Simulation summary

A15 V3Ge (Pm-3n), (221) surface by r2SCAN => E_surf 2.4 J/m2
(11-20) Fe7Mn2 surface (No. 164) by r2SCAN => E_surf 2.2 J/m2
Cs2O3Pb2 (No. 199) by r2SCAN+rVV10 => theoretical bandgap energy 2.0 eV
AsIn4S3 (No. 139) by the RPA on formation and cohesion (on r2SCAN's orbitals) => atomisation energy per atom within the random phase approximation (RPA) 3.08 eV atom⁻¹
Ge2Rh2Sm (No. 139) by r2SCAN => heat of formation -1.0 eV atom⁻¹
Cd2CuGaTe4 (No. 121) by r2SCAN => density ρ 5.79 g cm⁻³, energy above the convex hull of competing phases 25 meV atom⁻¹, cohesive energy of the solid 2.68 eV atom⁻¹
Zr4TiN5 (I4/m) by r2SCAN => mean atomic volume 12 Å³/atom
calcium selenite (No. 4) by r2SCAN => heat of formation -2.0 eV atom⁻¹